Crystal & Space group & Case & Method & WF [eV] \\
\hline
Y$_3$C$_2$ (yttrium carbide) & No. 166 & (11$\bar{2}$0) facet, 3.6 Å film & vdW-DF3-opt2 & 2.40 \\
Mg-La-Pd compound Mg$_2$LaPd$_2$ & No. 139 & (100) facet, 4.1 Å film & PBEsol & 3.49 \\
Sc-Ir-Pd compound Sc$_5$Ir$_4$Pd & No. 123 & (110) facet, 8.9 Å film & PBEsol & 4.12 \\
Mg-Zr-Sn compound MgZrSn & - & (001)-oriented slab, about 8 Å thick (on the ordered crystal's own axes), with Pb for the outermost Sn & LDA & 4.38 \\
Sc-Au-Ag-Ga compound ScAuAgGa & - & (110)-oriented slab, about 9 Å thick, with Li for the outermost Ag & PBEsol & 3.04 \\
Mn-Co compound MnCo$_8$ & No. 139 & (001) facet, 5.2 Å film & PBEsol & 4.73 \\
Ta-Ni-Al compound TaNi$_2$Al$_3$ & No. 123 & (110) facet, 8.1 Å film & LDA & 4.71 \\
LaZnAsN & P63mc & (11-20) surface, 6.0 Å film & LDA & 4.20 \\
Sc-Pd-Ag compound ScPd$_5$Ag$_2$ & No. 139 & (100) facet, 6.0 Å film & r2SCAN & 4.42 \\
Mo-Ni compound MoNi$_2$ & No. 63 & (001) facet, 10.4 Å film & MS1 & 4.95 \\
Mo-Pd compound Mo$_2$Pd$_3$ & No. 139 & (001) facet, 9.9 Å film & vdW-DF3-opt2 & 4.60 \\
Sc-Fe-Al compound Sc$_4$FeAl$_3$ & No. 123 & (110) facet, 11.3 Å film & HSE06 & 4.01 \\
Ba-Ir-Ni-Cu compound BaIrNiCu & No. 160 & (11$\bar{2}$0) facet, 4.2 Å film & rMS-RPBEl & 3.66 \\
Nb-Pd compound NbPd$_7$ & No. 139 & (100) facet, 5.9 Å film & vdW-DF3-opt1 & 5.03 \\
Ta-Pd compound Ta$_5$Pd & No. 123 & (110) facet, 9.3 Å film & r2SCAN & 4.63 \\
V$_2$MoB$_4$ (vanadium molybdenum boride) & No. 71 & (100) facet, 4.5 Å film & r²SCAN+SOC & 4.70 \\
Zr2Ni2Ag & P4/mbm & (100) surface, 10.5 Å film & EV93 & 3.11 \\
Ti-Rh-Cu compound TiRhCu & No. 107 & (110) facet, 11.1 Å film & PBEsol & 4.55 \\
YB2C2 & I4/mcm & (101) surface, 12.7 Å film & WC & 3.12 \\
TiRhGe (titanium rhodium germanide) & No. 194 & (11$\bar{2}$0) facet, 8.6 Å film & vdW-DF3-opt1 & 4.67 \\
Ca3PdZn8 & C2/m & (100) surface, 4.4 Å film & optB88-vdW & 2.37 \\
Ti-Ni-Cu compound TiNiCu$_2$ & - & (001)-oriented slab, about 10 Å thick ({001} on the underlying tetragonal axes), with Co for the outermost Cu & HSE06 & 3.57 \\
Pt-Pd-Ag compound PtPd$_3$Ag$_2$ & No. 11 & (001) facet, 8.4 Å film & PBEsol & 4.90 \\
ScHf$_2$Si$_2$ (scandium hafnium silicide) & No. 127 & (100) facet, 14.0 Å film & TM & 3.79 \\